Computed values

According to SOGGA11, Hf incorporated on the Zr sublattice (next to 6 Cu and 6 P) in Zr₃Fe₂Cu₂P₄ (zirconium iron copper phosphide) [P3̄m1] (1-in-9 replacement) has an electronic DOS in a window of about ±0.4 eV centered on the Fermi energy of 0.577 states/eV per atom. At the r²SCAN level, a neutral Sn monovacancy in intermetallic ZrPdNiSn [F4̄3m] (cell size N_atoms = 32) shows an electronic DOS in a window of about ±0.4 eV centered on the Fermi energy of 0.487 states/eV per atom. At the MS-PBEl level, a neutral Hf vacancy (next to 2 Al and 8 Ge) in Hf4AlGe7 [C2] (48-atom cell) shows an electronic DOS in a window of about ±0.4 eV centered on the Fermi energy of 0.273 states/eV per atom. According to rev-vdW-DF2, a neutral Se monovacancy (site 1 of 5) in W₃NbS₃Se₅ [Pm] (cell size N_atoms = 24) (remark: doubtful: the average over energy may be far from the value at the Fermi level itself, and can even change the other way) has an electronic DOS in a window of about ±0.4 eV centered on the Fermi energy of 0.182 states/eV per atom. At the HSE level, intermetallic Au₅Ag₄ [I4/mmm] shows an electronic DOS in a window of about ±0.4 eV centered on the Fermi energy of 0.247 states/eV per atom. At the r²SCAN level, Mo incorporated on the Ta sublattice in intermetallic TiTaW [P3m1] (1-in-9 replacement) shows an electronic DOS in a window of about ±0.4 eV centered on the Fermi energy of 1.044 states/eV per atom. At the vdW-DF3-opt1 level, Cd substituting for Mg in MgIn2 [C2/c] (1 in 8) shows an electronic DOS in a window of about ±0.4 eV centered on the Fermi energy of 0.403 states/eV per atom. According to DFT-LDA, Cd substituting for Li in Li2CuAs [P-3m1] (1 in 36) has an electronic DOS in a window of about ±0.4 eV centered on the Fermi energy of 0.077 states/eV per atom. At the GGA-PBEsol level, intermetallic La₄Rh₃ [I4̄3d] (remark: doubtful: the average over energy may be far from the value at the Fermi level itself, and can even change the other way) shows an electronic DOS in a window of about ±0.4 eV centered on the Fermi energy of 0.564 states/eV per atom. At the GGA-PBEsol level, W incorporated on the Sc sublattice (10-fold site) in intermetallic Sc₃Pd₂ [R3̄] (1-in-18 replacement) shows an electronic DOS in a window of about ±0.4 eV centered on the Fermi energy of 1.046 states/eV per atom. At the r²SCAN level, O incorporated on the C sublattice in Sc₂C (scandium carbide) [P3̄m1] (1-in-9 replacement) shows an electronic DOS in a window of about ±0.4 eV centered on the Fermi energy of 0.780 states/eV per atom. According to GFN1-xTB (tight binding), a neutral S monovacancy in Zr₂S₃ (zirconium sulfide) [P3̄1c] (cell size N_atoms = 40) has an electronic DOS in a window of about ±0.4 eV centered on the Fermi energy of 2.188 states/eV per atom.